First-principles data

crystal & symmetry & case & theory & remark & result \\
\hline
3R-MoS2 & R3m & Ag on Mo's site, with the pure elements as reservoirs & rev-vdW-DF2 with HSE06 band edges & not checked against measurements & formation energy with the Fermi level at midgap 6.74 eV; equilibrium charge state for a mid-gap Fermi level -1 e \\
interstitial molecular H2 in amorphous In-Ga-Zn-O with In:Ga:Zn of 1:1:2 & - & averaged over sites neighbouring voids & HSE06 (relaxed in HSE06) + transition-state theory with r2SCAN prefactors & a learned potential made the glass; not checked against measurements & lg of the lowest-barrier H2 hop rate in s⁻¹ at 100 °C and charge 0 -0.1 \\
a single Cr adatom on Cu(110) & - & - & RPBE & the same calculation in r2SCAN+rVV10 missed its lab check on barriers & Ed (hopping, easiest direction) 0.162 eV; adatom migration barrier for hopping in the second most favourable direction 1.005 eV; E_exch, barrier for swapping with a top-layer atom 0.243 eV \\
cubic ordered Ga0.25Al0.75P & #215 & interstitial W, ordered alloy, under the most favorable growth conditions for the defect, Δμ_W = 0 eV relative to the elemental phase & r2SCAN with HSE06 band edges & a lower state may be missing; an unsure finite-size correction; not checked against measurements & ΔEf(q = +3) with the Fermi energy at the VBM 2.19 eV \\